DFT results

## BaAs3 in C2/m, (001) surface, ending in Ba over As
r²SCAN+rVV10 results
outward shift δz of outer Ba atoms with respect to mid-slab: -0.19 Å

## Ge(SO3)2 in No. 14, (10-1) surface plane, terminated by O over O and O
DFT-r2SCAN results
outward shift δz of outer O atoms with respect to mid-slab: -0.74 Å

## ordered K1.5Na0.5PO3F in No. 164, (10-10) surface plane, terminated by half a plane of KNa over 2 O
DFT-r2SCAN results
outward shift δz of outer Na atoms with respect to mid-slab: -0.29 Å
outward shift δz of outer K atoms with respect to mid-slab: -0.25 Å

## NaCl-type TbSb, (111) surface plane, terminated by half a plane of Sb over Tb
r²SCAN+rVV10 results
outward shift δz of outer Sb atoms with respect to mid-slab: -0.03 Å

## TmZn in Pm-3m, (111) surface, ending in half a plane of Zn over Tm
DFT-r2SCAN results
outward shift δz of outer Zn atoms with respect to mid-slab: -0.32 Å

## Zn2Ni3O8 in P63mc, (10-10) surface, ending in 2 O over Zn2NiO
r²SCAN+U results
outward shift δz of outer O atoms with respect to mid-slab: 0.01 Å

## RbAuUSe3 in Cmcm, (130) surface, ending in Au over Rb
r²SCAN+rVV10 results
outward shift δz of outer Au atoms with respect to mid-slab: -0.50 Å

## La5Sb3 in No. 193, (10-11) surface plane, terminated by half a plane of La over Sb, La, LaSb, La, Sb, 2 La and Sb
r²SCAN+rVV10 results
outward shift δz of outer La atoms with respect to mid-slab: -0.31 Å

## Bi8Se3 in R-3m, (01-12) surface, ending in half a plane of Se over Bi
r²SCAN+rVV10 results
outward shift δz of outer Se atoms with respect to mid-slab: -0.32 Å

## Ba2AgTeO6 in I4/m, (001) surface, ending in half a plane of Ba over O
DFT-r2SCAN results
outward shift δz of outer Ba atoms with respect to mid-slab: -0.48 Å

## ScSe5 in No. 63, (010) surface plane, terminated by 2 Se over ScSe
r²SCAN+rVV10 results
outward shift δz of outer Se atoms with respect to mid-slab: 0.03 Å

## Co13Ir2 in No. 2, (11-2) surface plane, terminated by Co13Ir2 over Co13Ir2
DFT-r2SCAN results
outward shift δz of outer Co atoms with respect to mid-slab: -0.07 Å
outward shift δz of outer Ir atoms with respect to mid-slab: -0.02 Å

## cubic perovskite KMnF3 in No. 221, (110) surface plane, terminated by half a plane of F over KMnF
r²SCAN+U results
outward shift δz of outer F atoms with respect to mid-slab: -0.48 Å

## Ca5Ir3O12 in No. 189, (10-10) surface plane, terminated by O over O and CaIr
DFT-r2SCAN results
outward shift δz of outer O atoms with respect to mid-slab: -0.18 Å

## TaSe4 in No. 124, (210) surface plane, terminated by Se over Se, Se and Se
DFT-r2SCAN results
outward shift δz of outer Se atoms with respect to mid-slab: -0.32 Å

## D022 VPt3 in No. 139, (112) surface plane, terminated by VPt3 over VPt3
DFT-r2SCAN results
outward shift δz of outer Pt atoms with respect to mid-slab: -0.01 Å
outward shift δz of outer V atoms with respect to mid-slab: -0.13 Å